DFT results

RPBE//rev-vdW-DF2 gives the reaction CCCCC* → CCCC* + C* on Co/Si-terminated CoSi(100) (remark: the saddle has no imaginary mode on a rigid slab; the barrier may be too low, as DFT didn't follow the whole path) an activation energy from the adsorbed reactant of 1.59 eV.
RPBE//rev-vdW-DF2 predicts that the reaction H2* → 2 H* on Si-terminated C49-TiSi2(021) (axes a < c < b) (remark: DFT didn't follow the whole path) has an activation energy from the adsorbed reactant of 0.27 eV and an ETS relative to the gas-phase reactant of 0.27 eV.
rev-vdW-DF2 predicts that the reaction Ir(hfac)* → Ir* + hfac* on Ir(111) (hfac: hexafluoroacetylacetonate) (remark: this method missed its lab check; the barrier may be too low, as DFT didn't follow the whole path; DFT didn't follow the whole path) has an activation energy from the adsorbed reactant of 1.36 eV.
rev-vdW-DF2 predicts that the reaction cyclo[CH(CH(CH3)2)CH2CH2CH(CH3)CH2CH2]* → cyclo[C(CH(CH3)2)CH2CH2CH(CH3)CH2CH2]* + H* on Ru(10-11) (remark: this method missed its lab check; a lower path, on which other bonds change too, may exist) has an activation energy from the adsorbed reactant of 1.28 eV and an ETS relative to the gas-phase reactant of 0.04 eV.
rev-vdW-DF2 gives the reaction CH3CHC* → CH2CHC* + H* on Rh(111) (remark: this method missed its lab check) an activation energy from the adsorbed reactant of 0.71 eV.
rev-vdW-DF2 predicts that the reaction Mo(CH2CHCH2)Cp(CO)* → Mo(CH2CHCH2)(CO)* + (Cp)* on Mo(110) (remark: this method missed its lab check; DFT didn't follow the whole path) has an activation energy from the adsorbed reactant of 1.03 eV.
r²SCAN+rVV10//rev-vdW-DF2 gives the reaction Mo((CH3)3CN)2* → Mo(CH3C(CH2)(CH3)N)((CH3)3CN)* + H* on Mo/N-terminated β-Mo2N(001) (remark: the same calculation in rev-vdW-DF2 missed its lab check; the program warned about an electronic state) an activation energy from the adsorbed reactant of 0.93 eV.
rev-vdW-DF2 gives PtCl2(CO)* → PtCl2* + CO* over the Si-terminated (011) facet of PtSi (b < a < c) (remark: this method missed its lab check) an activation energy from the adsorbed reactant of 1.24 eV.
r²SCAN+rVV10//rev-vdW-DF2 predicts that the reaction CoCl* → Co* + Cl* on Si-terminated CoSi2(111) precovered with 16.1 Si per nm² (lateral cell area: 1.12 nm²) (remark: the same calculation in rev-vdW-DF2 missed its lab check on clean surfaces' barriers) has an activation energy from the adsorbed reactant of 0.36 eV, an Ea,rev (from separately adsorbed products) of 0.33 eV and a coverage-induced shift of the transition-state energy from its clean-surface value, both relative to the gas phase of 0.51 eV.
rev-vdW-DF2 predicts that the reaction Ir(cyclo[CCHCHCHCH])(C2H4)2* → Ir(C2H4)2* + cyclo[CCHCHCHCH]* on Si-terminated IrSi(011) (axes b < a < c) (remark: this method missed its lab check) has an activation energy from the adsorbed reactant of 0.97 eV.
optB88-vdW//rev-vdW-DF2 predicts that the reaction CH3NH2* → CH3NH* + H* on Cu(111) (remark: the same calculation in rev-vdW-DF2 missed its lab check) has an activation energy from the adsorbed reactant of 1.65 eV and an ETS relative to the gas-phase reactant of 0.79 eV.
optB88-vdW//rev-vdW-DF2 gives cleavage of chlorine from surface-bound SiH2Cl2, with SiH2Cl and Cl both staying adsorbed, on Mo3Si(110) terminated by silicon (remark: the same calculation in rev-vdW-DF2 missed its lab check) an activation energy from the adsorbed reactant of 0.33 eV and an ETS relative to the gas-phase reactant of -1.11 eV.
RPBE//rev-vdW-DF2 gives the decomposition of adsorbed Ti(CH3C(CH2)CH3)I3 into adsorbed TiI3 and adsorbed CH3C(CH2)CH3 on the Al-terminated (110) surface of Al3Ti (remark: the saddle has no imaginary mode on a rigid slab) an activation energy from the adsorbed reactant of 0.18 eV.
RPBE//rev-vdW-DF2 predicts that the reaction CCCC* → 2 C2* on Ni-terminated δ-Ni2Si(100) (axes b < a < c) has an activation energy from the adsorbed reactant of 1.41 eV.
rev-vdW-DF2 gives loss of a C atom from COH* to the Al-terminated RuAl(100) surface, leaving OH* + C* (remark: this method missed its lab check) an activation energy from the adsorbed reactant of 0.04 eV.
RPBE//rev-vdW-DF2 predicts that Ti(HCl)NCl3(a) → TiNCl3(a) + HCl(a), TiN(100), N/Ti termination (remark: freeing the products takes more than this barrier; only an estimate, as no saddle converged; a reactant or product has no intact minimum) has an activation energy from the adsorbed reactant of 0.00 eV.
optB88-vdW//rev-vdW-DF2 predicts that cleavage of chlorine from surface-bound SiCl3CH2CHCH2, with SiCl2CH2CHCH2 and Cl both staying adsorbed, on NiSi2(111) terminated by silicon (remark: the same calculation in rev-vdW-DF2 missed its lab check) has an activation energy from the adsorbed reactant of 1.00 eV and an ETS relative to the gas-phase reactant of -0.26 eV.
rev-vdW-DF2 gives CH3CH(CH2)CH3* dissociation to CH3CH(CH)CH3* + H* on the CoAl(110) surface exposing both Al and Co (remark: this method missed its lab check) an activation energy from the adsorbed reactant of 0.25 eV.
optB88-vdW//rev-vdW-DF2 predicts that cleavage of iodine from surface-bound SiH2I, with SiH2 and I both staying adsorbed, on NbSi2(10-12) terminated by silicon (remark: the same calculation in rev-vdW-DF2 missed its lab check; a bond is so stretched that an adsorbate may be little more than its pieces; the saddle has no imaginary mode on a rigid slab) has an activation energy from the adsorbed reactant of 0.00 eV.
r²SCAN+rVV10//rev-vdW-DF2 predicts that the elementary step SiHCl3* → SiCl3* + H* on the Si-terminated (210) surface of TiSi (cell with b < c < a) (remark: the same calculation in rev-vdW-DF2 missed its lab check) has an activation energy from the adsorbed reactant of 0.03 eV and an ETS relative to the gas-phase reactant of -1.36 eV.
rev-vdW-DF2 predicts that the decomposition of surface-bound AlH3 to surface-bound AlH2 and hydrogen adatom on W(110) (remark: this method missed its lab check) has an activation energy from the adsorbed reactant of 0.03 eV and an ETS relative to the gas-phase reactant of -3.46 eV.
optB88-vdW//rev-vdW-DF2 predicts that the reaction AlCl* → Al* + Cl* on Al/Ir-terminated IrAl(110) (remark: the same calculation in rev-vdW-DF2 missed its lab check) has an activation energy from the adsorbed reactant of 1.17 eV and an ETS relative to the gas-phase reactant of -2.08 eV.
r²SCAN+rVV10//rev-vdW-DF2 predicts that the reaction MoH(Cp)* → MoH* + (Cp)* on Si-terminated hexagonal MoSi2(10-11) (remark: the same calculation in rev-vdW-DF2 missed its lab check; the saddle has no imaginary mode on a rigid slab) has an activation energy from the adsorbed reactant of 2.94 eV.
optB88-vdW//rev-vdW-DF2 predicts that Ni(CH2CHCH2)(CH2CHCH)(a) → Ni(CH2CHCH2)(a) + CH2CHCH(a), NiAl(110), Al/Ni termination (remark: the same calculation in rev-vdW-DF2 missed its lab check; the saddle has no imaginary mode on a rigid slab) has an activation energy from the adsorbed reactant of 0.53 eV.